Computed values

compound & space group & system & theory & remark & result \\
\hline
tetragonal NbPd2Al3 & P4/mmm, No. 123 & - & PET-OMat-S (machine-learned potential) & - & volume 15.3 Å³/atom \\
WAlO4 & Cmmm & (100) surface, 9.5 Å film & r2SCAN meta-GGA & - & surface energy 2.76 J/m2 \\
tetragonal K2CdGeO4 & I-4, No. 82 & - & HISS & - & calculated band gap 4.91 eV \\
monoclinic MgCd2O3 & Cc, No. 9 & (010) facet, 10.4 Å thick film & HISS & - & calculated smallest direct gap 3.185 eV \\
Ta2Mo2S5Se3 & P3m1 & neutral S-on-Se antisite (site 2 of 3), 48-atom cell & r²SCAN+D3(BJ) & doubtful: the cells may differ in a second way, such as a distortion that only some of them made, so their differences needn't come from the stated change & density of states within about 0.4 eV of the Fermi level 0.335 states/eV per atom \\
orthorhombic Pd8CuSi2 & Immm, No. 71 & (001) facet, 17.1 Å thick film & DFT (PBEsol) & - & surface energy 1.76 J/m2 \\
Cd5S3Te2 & Cm & P substituting for S (site 3 of 3), 1 in 9 & PET-OMat-S (machine-learned potential) & - & substitution energy 1.61 eV \\
HfGe & Cmcm & - & r²SCAN+D3(BJ)+SOC & doubtful: it includes the strain energy of another functional's geometry & formation energy -0.71 eV/atom \\
tetragonal Cu2TlInS4 & I-4, No. 82 & tin-for-thallium substitution, site fraction 1/4 & DFT (PBEsol) & doubtful & net spin moment of the cell 0.332 μB; largest spin moment on one atom 0.053 μB \\
ZrNCl & - & sheet & HSE06 hybrid DFT & - & ionization potential 7.21 eV \\
tetragonal KTlTe2 & I4/mcm, No. 140 & arsenic-for-tellurium substitution, site fraction 1/16 & PBEsol+D3(BJ) & - & net spin moment of the cell 0.999 μB; largest spin moment on one atom 0.638 μB \\
tetragonal BaAg2BSe4 & I-42m, No. 121 & (100) facet, 17.0 Å thick film & HSE06 hybrid DFT & doubtful: it includes the strain energy of another functional's geometry & surface energy 0.35 J/m2 \\
monoclinic Ba2SiO4 & P21/m, No. 11 & (010) facet, 11.4 Å thick film & HSE12s & - & ionization potential 6.42 eV \\
orthorhombic Cs2SeS2 & Cmc21, No. 36 & neutral cesium self-interstitial, 40-atom supercell, referenced to the pure elements & mBEEF & doubtful: it includes the strain energy of another functional's geometry & formation energy 1.50 eV \\
wolframite-type ScTaO4 & - & lithium-for-scandium substitution, site fraction 1/4 & r2SCAN meta-GGA & - & lattice constant a 4.782 Å; lattice constant b 5.770 Å; lattice constant c 5.140 Å; mean distance from the doped site to its 6 nearest neighbours 2.141 Å; change in volume per atom 0.787 % \\
V3CrMn & C2/c & Cd substituting for Mn, 1 in 6 & SOGGA & doubtful: it includes the strain energy of another functional's geometry & substitution energy 2.87 eV \\
Mg4AlSn & P4/mmm & (101) surface, 15.4 Å film & HSE06 hybrid DFT & doubtful: it includes the strain energy of another functional's geometry & surface energy 0.55 J/m2 \\
SrNiCuSi & P-6m2 & (11-20) surface, 10.1 Å film & HSE06 hybrid DFT & - & calculated band gap 0.00 eV \\
trigonal TiSi2 & P3212, No. 153 & silver-for-titanium substitution, site fraction 1/9 & HSE06 hybrid DFT & - & substitution energy 3.37 eV \\
triclinic ordered PtS0.25Se1.25Te0.5 & P1, No. 1 & - & rev-vdW-DF2 & - & density of states within about 0.4 eV of the Fermi level 0.303 states/eV per atom \\
monoclinic Al6NAsSb4 & C2, No. 5 & bismuth-for-antimony substitution (site 1 of 4), site fraction 1/16 & r²SCAN+SOC & - & calculated gap between filled and empty levels 0.034 eV \\
Y3ScIr4 & P4/mmm & (110) surface, 4.6 Å film & DFT (PBEsol) & doubtful & density of states within about 0.2 eV of the Fermi level 0.495 states/eV per atom \\
trigonal W3VS4Se4 & P3m1, No. 156 & neutral missing sulfur atom (site 2 of 4), 36-atom supercell, referenced to the pure elements & rVV10 & - & formation energy 1.76 eV \\
Ce5Fe2B6 & R-3m & neutral Ce vacancy (14-fold site), 52-atom cell & BEEF-vdW & doubtful: this method may have relaxed the cell to another structure than the given one & density of states within about 0.4 eV of the Fermi level 1.318 states/eV per atom \\